Simulation summary

r²SCAN gives the (10-11) surface of Co6 Nb4 Ta3 (No. 166) (8.4 Å thin film) a density of states within about 0.2 eV of the Fermi level of 1.221 states/eV per atom.